At the GGA-PBEsol level, the (001) surface of Ir6CoGa5 (space group Immm) (12.7 Å film) shows a surface energy of 1.52 J/m2.

At the GGA-PBEsol level, a neutral Ru vacancy in Nb2MoRu (space group P4/mmm) (32-atom cell) shows a density of states within about 0.4 eV of the Fermi level of 0.571 states/eV per atom.

At the GGA-PBEsol level, the (100) surface plane of UCuC2 (space group P4/nmm, no. 129) (d_slab = 5.2 Å) shows a density of states within about 0.2 eV of the Fermi level of 1.173 states/eV per atom and a spin polarisation near the Fermi level of 34.27 %.

According to r²SCAN, Bi substituting for Sb in Ni3Sb (space group Pm-3n) (1 in 8) has a density of states within about 0.4 eV of the Fermi level of 1.097 states/eV per atom.

According to PET-OMAD-S (machine-learned potential), HfSiGe5C7 (space group Cm, no. 8) has a formation energy of 0.27 eV/atom.

At the r²SCAN level, the (10-10) surface plane of Sc4Zn3Si (space group R-3m, no. 166) (d_slab = 6.7 Å) shows a surface energy of 1.49 J/m2.

According to r²SCAN, the (11-20) surface plane of Hf2CSi (space group P6_3/mmc, no. 194) (d_slab = 4.9 Å) has a work function of 3.28 eV.

According to HSE12s, MgCoB (space group P4/nmm, no. 129) has a density of states within about 0.4 eV of the Fermi level of 0.177 states/eV per atom.

At the HSE level, the (11-20) surface plane of CsBiSTe (space group R3m, no. 160) (d_slab = 10.9 Å) shows a theoretical band gap of 1.97 eV.

At the GGA-PBEsol level, Ti substituting for Zr (8-fold site) in Zr5MnSb3 (space group P63/mcm) (1 in 20) shows a density of states within about 0.4 eV of the Fermi level of 0.773 states/eV per atom.

According to r2SCAN+rVV10, the (10-11) surface plane of CoAs2O6 (space group P-31m, no. 162) (d_slab = 6.1 Å) (remark: not the ground state; doubtful: it includes the strain energy of another functional's geometry) has a surface energy of 1.26 J/m2.

At the r²SCAN level, Ba2RhNi2 (space group R-3m, no. 166) shows a volume of 29.4 Å³/atom.

According to AM05, Li substituting for Zn (site 3 of 5) in CdZn5Se3Te3 (space group Cm) (1 in 15) has a theoretical widest gap near the Fermi level of 1.037 eV and a theoretical gap between filled and empty levels of 0.000 eV.

According to MGGAC, a (111) slab of molybdenum(IV) oxide (MoO2) (film thickness ~8 Å) has a largest spin moment on one atom of 1.821 μB.

According to PET-OMat-S (machine-learned potential), a neutral vacancy on the Cu sublattice (V_Cu) (site 1 of 5) in CoAgCu5 (space group I4mm, no. 107) (35-atom supercell, referenced to the pure elements) has a formation energy of 1.28 eV.

According to GGA-PBEsol, Se substituting for Cl (Se_Cl) (site 2 of 2) in rubidium chloride (RbCl) (space group R3m, no. 160) (1 of 14 replaced) has a substitution energy of 3.42 eV.

According to vdW-DF2, the (100) surface plane of LuVO3 perovskite (d_slab = 11.1 Å) (remark: doubtful: it includes the strain energy of another functional's geometry) has a surface energy of 1.49 J/m2.

At the HSE level, PtAl4Ga (space group P4/mmm) shows a theoretical band gap of 0.00 eV.

According to r²SCAN, In3AlN2As2 (space group Cm, no. 8) has a volume of 19.7 Å³/atom.

According to r²SCAN, a neutral vacancy on the P sublattice (V_P) (site 3 of 7) in Ga3Al5P7As (space group R3m, no. 160) (48-site supercell) has a mean outward shift of the defect site's first shell of neighbours of -0.153 Å and a largest shift of a host atom of 0.449 Å.

At the r²SCAN level, the (001) surface plane of cesium tetrahydridoborate (CsBH4) (space group F-43m, no. 216) (d_slab = 14.4 Å) shows an electron affinity of 0.74 eV.

According to HISS, a neutral Mg-on-Y antisite (Mg_Y) in Mg3Y3IrAgCu (space group P3, no. 143) (27-site supercell) has a density of states within about 0.4 eV of the Fermi level of 0.558 states/eV per atom.

At the GGA-PBEsol level, Ti2BN (space group Cmcm) shows a density of states within about 0.4 eV of the Fermi level of 0.379 states/eV per atom.

According to GGA-PBEsol, Cu2CdGeS2Te2 (space group P1) has a volume of 23.3 Å³/atom.